ethyl thiol on an unpassivated copper (111) surface, molecular adsorption, coverage 1.14 nm⁻² / r2SCAN+rVV10 / length of the shortest adsorbate-to-surface S-Cu bond: 2.32 Å / maximum change in S–C bond length upon adsorption: 0.019 Å